Computed values

According to GFN1-xTB (tight binding), B2NP in P-6m2, No. 187 (at 1.5 GPa) (remark: doubtful: it relaxed to a cell whose proportions differ from the given one's by over 8%) has a calculated band gap of 0.00 eV.
At the DFT-PBEsol level, zinc silicon nitride (ZnSiN2) in R3m, No. 160 (at 5 GPa) shows a calculated band gap of 0.80 eV.
At the DFT-HSE06 level, zinc-blende gallium arsenide shows a calculated band gap of 1.03 eV. In experiments on it, the band gap is 1.42 eV (298 K, direct).
At the WC level, VAgOSe in Pmm2, No. 25 shows a calculated band gap of 0.00 eV.
At the DFT-PBE level, a 2D form of ordered PtZr0.5Ti0.5S4 (lattice parameters set to Hf2ZrTiS8 values) shows a calculated band gap of 0.69 eV.
According to DFT-r2SCAN, Mo3W2Ta2 in C2/m, No. 12 (-2.4% equibiaxial strain in (001)) has a calculated band gap of 0.00 eV.
According to DFT (LDA), ordered GaTe0.25Se0.5S0.25 in P3m1, No. 156 (-2.4% equibiaxial strain in (0001)) has a calculated band gap of 0.35 eV.
At the DFT-HSE06 level, LiBC in P63/mmc shows a calculated band gap of 1.60 eV.
At the DFT-PBE level, Al3RuTi2 in I-4m2, No. 119 (+2.4% biaxial (001) strain at constant perpendicular cell length) shows a calculated band gap of 0.00 eV.
According to DFT-PBE, NbTa5C6 in Pmmm, No. 47 (+1.5% equibiaxial strain in (001)) has a calculated band gap of 0.00 eV.
At the HSE06@PBE level, a 2D form of CdSeMoO6 (+1% in-plane biaxial strain) shows a calculated band gap of 5.04 eV.
According to HSE06@PBE, TlNaSb2Se4 in C2/m, No. 12 has a calculated band gap of 0.57 eV.